triclinic C8H18MnN16O6 [P-1] | r²SCAN+rVV10 | Curie Weiss temperature: -0.39 K
tetragonal Sc8Sn [I4/mmm] | DFT (r2SCAN) | Curie Weiss temperature: 230 K
MnSn2F6 [C2/c] | r²SCAN+U | Curie Weiss temperature: 2.6 K
trigonal FeO6SbZr [P312] | r²SCAN+U | Curie Weiss temperature: -17 K
Sr2CaIrO6 [I4/m] | DFT (r2SCAN) | Curie Weiss temperature: -276 K
monoclinic Fe2O7P2 [C2/m] | r²SCAN+U | Curie Weiss temperature: -2.8 K
rhombohedral CrS3Sn [R-3] | r²SCAN+rVV10 | Curie Weiss temperature: 62 K
rhombohedral Cl8Co2Rb3 [R-3m] | DFT (r2SCAN) | Curie Weiss temperature: -0.77 K